Calculated properties

Task: estimate the MACE-MPA-0 (machine-learned potential) result for Nb₂Mo₂CN₃ [P3m1].
Answer: volume 11 Å³/atom

Task: estimate the HSE06 result for V₂Mo₂O₇ [C2/m].
Answer: largest spin moment on one atom 1.866 μB

Task: estimate the LDA result for Ti₃V₂N₄ [C2/m] (remark: doubtful: it includes the strain energy of another functional's geometry).
Answer: energy of formation -1.9 eV/atom

Q: What does HSE06 give for KHF₂ (potassium hydrogen fluoride) [P6₃/mmc] (cell parameters taken from TlHF₂)?
A: The mean distance to the nearest neighbour is 1.567 Å and the mean distance from the K site to its 6 nearest neighbours is 2.850 Å.